First-principles data

Task: estimate the OFR2 result for TiCo5Al4 [#123] (+3% uniaxial deformation along [110]).
Answer: calculated bandgap 0.00 eV

Q: What does r2SCAN+SOC give for HoTlSe2 [R-3m]?
A: The calculated bandgap is 0.00 eV.

Task: estimate the HSE06 result for Hf2Zr2Al3 [#191] (+1% biaxial strain parallel to (0001)).
Answer: calculated bandgap 0.00 eV

Task: estimate the SCAN+rVV10 result for MoVTe4 [P-3m1] (+1% biaxial strain in the (0001) plane) (remark: doubtful: so small a gap may close between the k-points).
Answer: calculated bandgap 0.03 eV